Simulation summary

- Na₂SnCd₂Te₄ in C2/m: EV93 mean electron mass 0.29 electron masses
- Ti₂Pd₃ in C2/m: GGA-PBEsol lowest optical phonon at the zone centre (negative if imaginary) 121.0 cm⁻¹
- PdCu₂Sn₂ in P6̄m2: PET-MAD-S 1.6 (machine-learned potential) bulk modulus 102 GPa
- Sc₄CS₃ in I4/mmm: r²SCAN resistivity from phonons at 300 K (in the basal plane) 31.46 μΩ cm, resistivity from phonons at 300 K (along c) 46.82 μΩ cm, electron-phonon coupling constant λ 0.526, electrons' mean free path at 300 K 4.841 nm
- stannite copper zinc silicon sulfide: r2SCAN+SOC hole mass (harmonic mean over directions) 0.642 m_e
- Pd2CuAgSn8 in I4/mmm: r²SCAN volume 23 Å³ per atom
- Ta₃Ge₂Sn in P3m1: GGA-PBEsol energy of formation 0.4 eV per atom
- ordered Cs₀.₅Rb₁.₅KAs in P3m1: LDA calculated band gap 0.0 eV
- GeSi₂ in I4̄m2, ε_[001] = -1.2%, uniaxial: r²SCAN lattice constant a 3.910 Å, lattice constant c 16.30 Å, density 3.433 g/cm³, mean distance to the nearest neighbour 2.375 Å, shortest distance from Ge to its first shell of neighbours 2.389 Å, longest distance from Ge to its first shell of neighbours 2.393 Å
- HfNbSi2C4 in P3m1, -0.75% biaxial strain in the (0001) plane: r²SCAN calculated band gap 0.0 eV
- Ti₃InAl₂ in P4/mmm: vdW-DF3-opt1 (remark: doubtful: it includes the strain energy of another functional's geometry) energy of formation -0.3 eV per atom
- Na₂LiTaS₄ in P4̄2m: HSE calculated smallest direct gap 4.343 eV
- ordered Cd₀.₂Zn₀.₈Se₀.₈Te₀.₂ in R3m, under 1 GPa pressure: r²SCAN lowest optical phonon at the zone centre (negative if imaginary) 24.34 cm⁻¹
- Mg₂ScSn in P4/mmm, under 4 GPa pressure: GGA-PBEsol (remark: without LO-TO splitting) top optical phonon 296 cm⁻¹
- Ag₂B in Immm: PET-MAD-S 1.6 (machine-learned potential) volume 15 Å³ per atom
- LaPdSn in P6̄2m, ε_[112̄0] = +3%, uniaxial: r²SCAN density of states within about 0.2 eV of the Fermi level 0.267 states/eV per atom, energy relative to the unstrained cell 6.032 meV/atom, uniaxial stress, positive in tension 2.673 GPa
- MgPd2Ga in P4/mmm: r²SCAN (remark: doubtful: it relaxed to a cell whose proportions differ from the given one's by over 8%) elastic constant C13 126.4 GPa, elastic constant C33 144.6 GPa, elastic constant C44 66.38 GPa, Poisson's ratio (Hill average) 0.382, longitudinal speed of sound in a polycrystal 4.575 km/s, transverse speed of sound in a polycrystal 1.998 km/s
- ordered PbGeS₀.₅Te₁.₅ in R3m, ε_biax = +1.2% in the (0001) plane: r²SCAN lowest optical phonon at the zone centre (negative if imaginary) 22.65 cm⁻¹
- ZrWS₃Se in P3m1: rVV10 energy of formation -1.0 eV per atom
- NbVN₂ in P3m1: rVV10 density of states within about 0.2 eV of the Fermi level 0.574 states/eV per atom, mean Fermi velocity 2.557 10⁵ m/s
- Zn₂SiS₄ in Fd3̄m: r²SCAN volume 18 Å³ per atom
- ordered CdGa₀.₅Al₀.₅ in C2/m: r²SCAN energy of formation 0.1 eV per atom
- dicopper tin trisulfide in Imm2: r²SCAN (remark: without LO-TO splitting) top optical phonon 350 cm⁻¹
- SrCa₂Cd in P4mm: TM (remark: doubtful: it includes the strain energy of another functional's geometry) energy of formation -0.1 eV per atom